{"formula": "Ti3GeC2", "sg": "P63/mmc", "case": "no spin", "xc": "DFT-r2SCAN", "formation energy per atom [eV atom⁻¹]": -0.95}
{"formula": "La6CoIn2", "sg": "P-62m", "case": "double counting: fixed, bands: r2scan, kelvin: 600", "xc": "r2SCAN+DMFT at 600 K with a fixed double counting", "magnetic-ion contribution to the states at the poorer edge of the DMFT gap (0 if there is no gap or a wide band sets it) [%]": 0.00}
{"formula": "V8Cr intermetallic", "sg": "I4/mmm", "case": "(301) surface", "xc": "DFT-r2SCAN", "surface energy σ [J m⁻²]": 2.49}
{"formula": "MgCdGe2As4", "sg": "I-4", "xc": "HSE06, with r2SCAN's spin-orbit correction", "calculated energy gap of the cell's light-absorbing material [eV]": 1.06}
{"formula": "BaBi2W2Mo2O16", "sg": "C2/c", "case": "without spin polarization", "xc": "r2SCAN+rVV10", "calculated lowest direct bandgap [eV]": 3.46}
{"formula": "TcNi intermetallic", "sg": "P4/mmm", "case": "(201) surface", "xc": "DFT-r2SCAN", "surface energy σ [J m⁻²]": 2.68}
{"formula": "dysprosium gold germanide (DyAuGe)", "sg": "P63mc", "xc": "DFT-r2SCAN", "formation energy per atom [eV atom⁻¹]": -0.93}
{"formula": "CaTiTeO6", "sg": "P312", "xc": "DFT-r2SCAN", "calculated band gap E_g [eV]": 3.08}